Formula & System & Theory & Remark & Excess specific resistance relative to the clean boundary [fΩ m²] & Specific resistance (resistance × area) [fΩ m²] & ⟨R⟩, average electron reflection probability [%] & G/A (Landauer) [×10¹⁵ S/m²] \\
\hline
fcc Rh Σ3(112)[1-10] symmetric tilt GB with Ta solute & taking the place of rhodium atoms, 2.83 solute atoms per square nanometre & PBEsol + Landauer transport & the same calculation in r2SCAN missed its lab check on pure metals' clean boundaries; the solute hardly binds there; the solute's site lies off the boundary plane; may not be converged & 0.127 & 0.512 & 54.1 & 1.056 \\
Mg at the Σ3 (110) twist grain boundary in bcc Mo & substituting for Mo, 2.37 solute atoms per nm² & LAK + Landauer transport & the same calculation in r2SCAN missed its lab check on pure metals' clean boundaries; the solute hardly binds there; the solute's site lies off the boundary plane; may not be converged & 0.207 & 0.999 & 52.6 & 0.5267 \\
S at the Σ3 (111)[1-10] STGB of W (bcc) & interstitial solute, areal density 5.75 nm⁻² & r2SCAN + Landauer transport & this method missed its lab check on pure metals' clean boundaries; the solute changed the boundary's structure; the functionals differ widely on the added resistance; may not be converged & 0.31 & 1.78 & 60.0 & 0.3376 \\
W at the coherent twin boundary of a Σ3 (111)[1-10] symmetric tilt bicrystal of fcc Ir & taking the place of iridium atoms, 1.3 solute atoms per square nanometre & r2SCAN + Landauer transport & this method missed its lab check on pure metals' clean boundaries; may not be converged & 0.0731 & 0.171 & 24.4 & 1.430 \\
Zn at the Σ11 (332)[1-10] symmetric tilt grain boundary in fcc Cu & substituting for Cu, 3.34 solute atoms per nm² & r2SCAN + Landauer transport & this method missed its lab check on pure metals' clean boundaries; may not be converged & 0.004 & 0.186 & 17.3 & 0.9282 \\
Mo_Al substitution at the Σ3 (111)[1-10] STGB in CsCl-type RuAl & solute coverage 3.24 atoms/nm² & LAK + Landauer transport & the same calculation in r2SCAN missed its lab check on pure metals' clean boundaries; the solute hardly binds there; the solute's site lies off the boundary plane; the functionals differ widely on the added resistance; may not be converged & 0.1 & 1.63 & 69.3 & 0.4260 \\
Ni at the Si site of the Σ5 (310) symmetric tilt grain boundary about [001] in fluorite CoSi2 & solute coverage 1.12 atoms/nm² & r2SCAN + Landauer transport & this method missed its lab check on pure metals' clean boundaries; a lower structure may exist; may not be converged & -0.16 & 2.19 & 63.5 & 0.2902 \\
Co replacing Si at a (011) twin boundary in NiSi (MnP-type) & solute coverage 1.51 atoms/nm² & r2SCAN + Landauer transport & this method missed its lab check on pure metals' clean boundaries; the solute hardly binds there; the solute's site lies off the boundary plane; what a magnetic solute adds depends strongly on the functional; may not be converged & 0.63 & 2.47 & 58.1 & 0.2356 \\
W substituted on the Al site at the Al3Sc (L1₂) Σ11 (113)[1-10] symmetric tilt boundary & solute coverage 1.81 atoms/nm² & r2SCAN + Landauer transport & this method missed its lab check on pure metals' clean boundaries; may not be converged & -0.13 & 1.60 & 47.9 & 0.2985 \\
Ru_Al substitution at the Σ3 (111)[1-10] STGB in CsCl-type NiAl & solute coverage 3.52 atoms/nm² & LAK + Landauer transport & the same calculation in r2SCAN missed its lab check on pure metals' clean boundaries; may not be converged & 0.178 & 0.896 & 49.1 & 0.5483 \\
Zn substituting for Ti at the (131) twin boundary in C54 TiSi2 & 1.37 solute atoms per nm², with a the shortest axis and c the longest & PBEsol + Landauer transport & the same calculation in r2SCAN missed its lab check on pure metals' clean boundaries; may not be converged & 0.15 & 2.07 & 56.3 & 0.2719 \\